DFT results

r2SCAN + spin-orbit coupling run on SSeZr (space group P3m1, No. 156), negative charge carriers (e⁻) (remark: The undoped crystal's own electrons and holes change the coefficient by 10 μV/K or more up to 10¹⁹ per cm³ at 900 K, and the second set's often at heavier doping and lower temperature too. Those values hang on the gap, and on giving electrons and holes the same relaxation time. r2SCAN usually makes a gap too narrow. HSE06 gives these bands a gap of 1.19 eV) finished: Seebeck coefficient α for a doping density of 1e+18/cm³ at 600 K = -693 μV/K, Seebeck coefficient α for a doping density of 1e+19/cm³ at 600 K = -500 μV/K, Seebeck coefficient α for a doping density of 1e+20/cm³ at 600 K = -306 μV/K, Seebeck coefficient α for a doping density of 1e+21/cm³ at 600 K = -137 μV/K